First-principles data

The (001) surface of Cu (Fm-3m) (7.1 Å film) was studied in EAM (force field), where its surface energy γ equals 1.3 J/m². In experiments on Cu (Fm-3m), the mean surface energy is 1.6 J/m² (solid just below melting point, approximate).
Within MACE-MPA-0 (machine-learned potential), a (0 0 1) slab of Ni3Sn2Sb2 (#12) (10.1 Å thick film) is found to have a surface energy γ of 0.6 J/m².
orthorhombic tungsten diphosphide was studied in PET-MAD-S 1.6 (machine-learned potential), where its enthalpy of formation equals -0.4 eV atom⁻¹.
A neutral V(Ga) center (site 2 of 3) in ordered In0.25Ga0.75S (#156) (32-atom cell, μ_i = μ_i(pure element)) was studied in r2SCAN+D3(BJ), where its E_f equals 3.7 eV.
A neutral O vacancy in Si2N2O (Cmc21) (40-atom cell) was studied in PBE, where its average nearest-neighbor outward relaxation at the defect site equals -0.239 Å and its largest host-atom relaxation distance equals 0.250 Å.
Within PBEsol, TaC (tantalum carbide) (#186) is found to have an enthalpy of formation of 0.0 eV atom⁻¹. Experiment gives TaC (rock-salt, Fm-3m) a formation enthalpy of -144.8 kJ/mol (298 K).
Within LDA, a Sb(Se) center in ordered SnS1.5Se0.5 (#46) (1/4 substitution) (remark: doubtful: it includes the strain energy of another functional's geometry) is found to have a substitutional energy of 1.4 eV.
TiTaGe2Si2 (#5) was studied in PET-OMAD-S (machine-learned potential), where its enthalpy of formation equals -0.5 eV atom⁻¹.